Q: What does HSE06 hybrid DFT give for the point defect Ti_{Hf} in ferroelectric orthorhombic hafnium oxide (charge +1, spin 1/2, about C1 symmetry, nucleus: Hf with 7 O at 2.02 to 2.22 Å, 3.16 Å from the atom with the most spin) (remark: a lower, rearranged state exists; the electron may be partly the host's own)?
A: The N↑ − N↓ in the atom's Voronoi cell is -0.005 electrons and the atomic d spin population ρd (PAW sphere) is -0.004 electrons.

Q: What does r²SCAN on HSE06 geometries give for the C_{Si}-Cᵢ associate in 4H-silicon carbide (P6₃mc) (4H polytype, charge +1, spin 1/2, on the quasi-cubic site of Si, about Cs symmetry, nucleus: C with 1 C at 1.47 Å and 3 Si at 1.90 to 2.02 Å, 2.34 Å from the atom with the most spin)?
A: The N↑ − N↓ in the atom's Voronoi cell is 0.043 electrons.